product complex of the gas-phase ligand exchange Ru(C2H5)Cp(CO)2 + AlCl3 → RuCpCl(CO)2 + Al(C2H5)Cl2, singlet state | ωB97M-V//ωB97X-D3(BJ) (remark: not checked against measurements) | enthalpy at 298 K relative to the separated reactants -80.6 kJ/mol
Se–Ru pair (neutral atoms, isolated), lowest electronic state found, relative to the separated-atom limit | scalar-relativistic LDA (remark: not checked against measurements) | interaction energy (1.3 Å apart) 36.41 eV | interaction energy (1.4 Å apart) 20.34 eV | interaction energy (1.5 Å apart) 10.22 eV | interaction energy (1.6 Å apart) 3.874 eV | interaction energy (1.8 Å apart) -2.307 eV | interaction energy (2 Å apart) -4.646 eV
Cu(111) with an adatom, reaction Cu* + 2 Htfac(g) → Cu(tfac)2(g) + H2(g) (tfac = trifluoroacetylacetonate) at the added Cu atom (originally bonded to 3 Cu), 1.37 nm² cell | rev-vdW-DF2//r2SCAN+rVV10 (remark: not checked against measurements) | overall reaction energy per atom removed 0.38 eV
Cu3Sn (#194) | RPBE + Boltzmann transport (remark: the same calculation in r2SCAN missed its lab check) | electron mean free path at 295 K, as ρλ over the phonon-limited resistivity (along a) 11.9 nm | electron mean free path at 295 K, as ρλ over the phonon-limited resistivity (along c) 13.5 nm | current-weighted electron mean free path at 295 K (along a) 12.3 nm | current-weighted electron mean free path at 295 K (along c) 14.2 nm